| Formula | Space group | Functional | Theoretical direct–fundamental quasiparticle gap difference (G₀W₀, electron–hole interaction neglected) [eV] |
|---|---|---|---|
| KNbO2 | P6_3/mmc | G₀W₀@r2SCAN | 0.30 |